Compound, System, Functional, Quadrupole coupling eQVzz/h of ⁶⁹Ga [MHz], Net spin on the atom (in its Voronoi cell) [electrons]
GaN, "B_Ga–N_i, charge +1, spin 1, about Cs symmetry, nucleus: Ga with 4 N at 1.93 to 1.96 Å, 4.27 Å from the atom with the most spin, mean of 2 alike", r2SCAN on HSE06 geometries, 6.86, 0.008